With PET-OMAD-S (machine-learned potential), we obtain for a (010) slab of B2 La1 Ru2 [Fddd, no. 70] (slab thickness = 9.1 Å) a surface energy γ of 1.84 J/m².
Calculations on a (100) slab of In1 La2 Rh2 [P4/mbm, no. 127] (slab thickness = 7.6 Å) with HSE06 (remark: doubtful: it includes the strain energy of another functional's geometry) yield a surface energy γ of 0.92 J/m².
With PBEsol, we obtain for a (100) slab of O2 Sr1 Zn1 [Pnma, no. 62] (slab thickness = 5.8 Å) (remark: doubtful: the cells may differ in a second way, such as a distortion that only some of them made, so their differences needn't come from the stated change) a surface energy γ of 1.03 J/m².
With HSE06, we obtain for a (110) slab of C5 Hf1 Ta4 [I4/m, no. 87] (slab thickness = 10.0 Å) (remark: doubtful: it includes the strain energy of another functional's geometry) a surface energy γ of 2.79 J/m².
Calculations on a (110) slab of Ru1 Ta5 [P4/mmm, no. 123] (slab thickness = 11.3 Å) with HSEsol+SOC (remark: doubtful: it includes the strain energy of another functional's geometry) yield a surface energy γ of 3.03 J/m².
Calculations on a (001) slab of Cu4 Hf2 Ni3 [C2/m, no. 12] (slab thickness = 18.1 Å) with r²SCAN+rVV10 yield a surface energy γ of 2.11 J/m².
Calculations on a (0001) slab of Mo2 Ta1 Ti2 [R-3m, no. 166] (slab thickness = 9.2 Å) with r2SCAN yield a surface energy γ of 2.48 J/m².
Calculations on a (100) slab of Ag2 Al1 [P4/nmm, no. 129] (slab thickness = 4.3 Å) with r2SCAN yield a surface energy γ of 1.06 J/m².
With r2SCAN, we obtain for the (110) surface of MoMnAs [F-43m] (11.9 Å film) (remark: doubtful) a surface energy γ of 1.91 J/m².
With GAM, we obtain for a (100) slab of Al5 Ni3 Ru2 [Cmmm, no. 65] (slab thickness = 8.1 Å) (remark: doubtful: it includes the strain energy of another functional's geometry) a surface energy γ of 2.48 J/m².
Calculations on a (11-20) slab of Cu1 Sr1 [R-3m, no. 166] (slab thickness = 6.4 Å) with PET-MAD-S 1.6 (machine-learned potential) yield a surface energy γ of 0.69 J/m².
With optB88-vdW, we obtain for a (001) slab of O3 Sr2 Zn1 [C2/c, no. 15] (slab thickness = 17.7 Å) (remark: doubtful: it includes the strain energy of another functional's geometry) a surface energy γ of 1.22 J/m².
With WC, we obtain for a (010) slab of O1 Ti6 [Cmmm, no. 65] (slab thickness = 8.1 Å) (remark: doubtful: it includes the strain energy of another functional's geometry) a surface energy γ of 2.89 J/m².
With PET-OMAD-S (machine-learned potential), we obtain for a (001) slab of Ag1 Mg6 Pt5 [P2/m, no. 10] (slab thickness = 20.5 Å) a surface energy γ of 1.24 J/m².
Calculations on the (11-20) surface of Mg2Cd3SSe4 [R3m] (4.2 Å film) with HSE06 yield a surface energy γ of 0.31 J/m².
Calculations on the (10-10) surface of Pb3CdS2Se2 [R-3m] (6.0 Å film) with N12 (remark: doubtful: it includes the strain energy of another functional's geometry) yield a surface energy γ of 0.28 J/m².
With HSE06, we obtain for a (11-20) slab of Cd1 Eu1 Pb1 [P63mc, no. 186] (slab thickness = 5.0 Å) (remark: doubtful: it includes the strain energy of another functional's geometry) a surface energy γ of 0.72 J/m².
Calculations on the (110) surface of Zr3Ga5 [Cmcm] (11.0 Å film) with r²SCAN+SOC (remark: doubtful: it includes the strain energy of another functional's geometry) yield a surface energy γ of 1.70 J/m².
With revTPSS, we obtain for the (10-10) surface of MgO [P63mc] (11.3 Å film) (remark: doubtful: it includes the strain energy of another functional's geometry) a surface energy γ of 1.55 J/m². Experiment gives MgO (phase not stated) a surface energy of 1.2 J/m² (single crystal, 77 K, approximate mean effective surface energy to initiate cleavage, pre-cracked and tested at -196 C, double-cantilever beam cleavage).
Calculations on a (11-20) slab of Br6 Cd1 Sb1 Tl1 [P312, no. 149] (slab thickness = 3.6 Å) with MACE-MPA-0+D3(BJ) (machine-learned potential) yield a surface energy γ of 0.21 J/m².
Calculations on a (101) slab of In2 Mg1 Se4 [I-42m, no. 121] (slab thickness = 5.2 Å) with HSE06 yield a surface energy γ of 0.32 J/m².
With SevenNet-0 (machine-learned potential), we obtain for a (100) slab of matlockite-type BaFI [P4/nmm, no. 129] (slab thickness = 11.5 Å) a surface energy γ of 0.29 J/m².
With PBEsol, we obtain for the (10-10) surface of Ca3STe2 [P63/mmc] (11.0 Å film) (remark: doubtful: the cells may differ in a second way, such as a distortion that only some of them made, so their differences needn't come from the stated change) a surface energy γ of 0.97 J/m².
With BLYP, we obtain for a (100) slab of Al1 Ba1 Ge1 Zn2 [I4mm, no. 107] (slab thickness = 13.3 Å) (remark: doubtful: it includes the strain energy of another functional's geometry) a surface energy γ of 0.42 J/m².